Simulation summary

[HISS] substitutional fluorine impurity (F_O) in amorphous InGaZnO4, O site with Zn–O = 1.97 Å and In–O = 2.06, 2.20, 2.21 Å before defect formation (remark: a learned potential made the glass; not checked against measurements; one site in one model): Fermi level, counted upwards from the conduction band minimum, at which the ion takes two electrons and parts into a neutral O vacancy and a distant ion (charge +1) = -0.27 eV